{"compound": "Bi1 Sb1 Sc2 Se4 Te2", "system": "nanosheet, biaxial in-plane strain ε = -1%", "method": "HSE", "remark": "doubtful", "ionisation energy [eV]": 4.74}
{"compound": "Bi2Se2Te", "system": "sheet", "method": "r²SCAN", "remark": "doubtful", "ionisation energy [eV]": 6.22}
{"compound": "MoSe2", "system": "sheet", "method": "LDA", "ionisation energy [eV]": 5.57}
{"compound": "Ga1 S1", "system": "nanosheet", "method": "GGA-PBEsol", "ionisation energy [eV]": 6.27}